{"formula": "ScIn2Se4", "sg": "R-3m", "case": "(0001) surface", "xc": "r2SCAN+rVV10", "work function [eV]": 3.95}
{"formula": "Hf₂Re", "sg": "#63", "case": "(0 1 0) slab", "xc": "DFT-r2SCAN", "work function [eV]": 2.85}